We ran r2SCAN meta-GGA on Li2LaCu9 intermetallic (R-3m) (slab: large) (remark: +2.32 eV and +1.85 eV on other faces) and found that its adsorption energy of H less that of S by r2SCAN is 1.90 eV. We ran r2SCAN meta-GGA on half-Heusler TiCoSb (remark: +1.11 eV on another face) and found that its adsorption energy of H less that of S by r2SCAN is 1.55 eV. When rhodium zinc boride (Rh18Zn11B8) (P4/mbm) is calculated with r2SCAN meta-GGA (remark: +2.08 eV on another face), the adsorption energy of H less that of S by r2SCAN is 1.23 eV. We ran r2SCAN meta-GGA on Ca2Rh3Al5 intermetallic (Ibam) and found that its adsorption energy of H less that of S by r2SCAN is 2.16 eV. We ran r2SCAN meta-GGA on ZrPd5Si (P4/mmm) (remark: +1.42 eV on another face) and found that its adsorption energy of H less that of S by r2SCAN is 0.92 eV.